DFT results

compound, symmetry, method, result
Fe1 Hf6 In2, "P-62m, #189", DFT (r2SCAN), logarithmic derivative of the magnetic moment with respect to volume 3.08; bulk modulus (K) 113 GPa
Fe1 Mn3 O14 Sr6, "Amm2, #38", r2SCAN+U, avg. Bader charge (Sr) 1.60 e; avg. Bader charge (Mn) 1.99 e; avg. Bader charge (Fe) 1.96 e; avg. Bader charge (O) -1.25 e
Ag4 Ge1 O5, "I4, #79", DFT (r2SCAN), average Bader volume of Ag 16.1 Å^3; average Bader volume of Ge 7.3 Å^3; average Bader volume of O 11.6 Å^3
Ga1 Ir1 Ru1 Ta1, "I-4m2, #119", DFT (r2SCAN), calculated band-gap energy (incl. SOC) 0.00 eV
C3H13Cl2N3OPt, P-1, r2SCAN+rVV10, formation energy from the elements -0.45 eV/atom
Tl3CaCd2F9, P-3m1, DFT (r2SCAN), energy separation ΔE to the next valence band 0.00 eV
Na3 Pu1 Sc2 Te6, "C2/m, #12", r2SCAN+rVV10, energy separation to the next valence band of the same spin 0.12 eV
Ag2 Nb1 S6 V2, "P-1, #2", DFT (r2SCAN), centroid of the occupied S 3p PDOS (E_VBM = 0) -3.80 eV
Ca1 Ga4 Mg3, "P4/mmm, #123", DFT (r2SCAN), absorption cross section per unit volume of a small sphere in water from 400 to 700 nm 15 μm²/μm³; absorption cross section per unit volume of a small sphere in water from 700 to 1350 nm 1.2 μm²/μm³
Au1 Ga1 Pt1, "Imm2, #44", DFT (r2SCAN), Drude plasma frequency 4.95 eV; r.m.s. Fermi speed 6.93 ×10⁵ m/s; resistivity–mean free path product (ρλ) 15.0 ×10⁻¹⁶ Ω m²; minimum plasma energy ħω_p 4.17 eV; plasma frequency along the direction where it is highest 5.41 eV; ρ × λ (best axis) 13.2 ×10⁻¹⁶ Ω m²
As2 Ni9 Sb1, "P4/mmm, #123", DFT (r2SCAN), net magnetic moment μ 0.28 μB/atom
As1 Bi1 C2 Zr4, "P-6m2, #187", DFT (r2SCAN), hyperbolic window width 0.00 eV; average interband dielectric loss factor ε″ over the 800–2500 nm band 39